First-principles data

1. La3ScIn2 in P-3m1, (10-10) surface, 19.2 Å film: PET-MAD-S 1.6 (machine-learned potential) surface energy γ 0.96 J/m2
2. Li2 Sn5(100) surface in P4/mbm, 10.2-Å-thick slab: DFT-PBEsol surface energy γ 0.58 J/m2
3. Cu2 Se2 Tl1(100) surface in I4/mmm, 7.6-Å-thick slab: DFT-PBEsol surface energy γ 0.45 J/m2
4. SnGeO4 in P-421m, (100) surface, 4.6 Å film: DFT-PBE (remark: doubtful: it includes the strain energy of another functional's geometry) surface energy γ 0.69 J/m2
5. B2 Co1 Ni1(100) surface in Pmn2_1, 8.9-Å-thick slab: DFT (LDA) (remark: doubtful: it includes the strain energy of another functional's geometry) surface energy γ 3.34 J/m2
6. ordered Hf0.5Zr0.5O2(001) surface in P2_1, 15.7-Å-thick slab: DFT-PBE (remark: doubtful: it includes the strain energy of another functional's geometry) surface energy γ 2.48 J/m2
7. AgCd in Pm-3m, (110) surface, 9.4 Å film: DFT-PBEsol surface energy γ 0.85 J/m2
8. InGa3AlAs5 in Imm2, (010) surface, 6.1 Å film: PET-MAD-S 1.6 (machine-learned potential) surface energy γ 0.72 J/m2